Calculated properties

| Compound | Space group | Functional | Energy relative to the composition-weighted average of Sr3TiAl2O9 and Ba3TiAl2O9 in their P-3m1 forms [meV per atom] |
|---|---|---|---|
| Ba2SrTiAl2O9 | P-3m1 | GGA-PBEsol | 5.079 |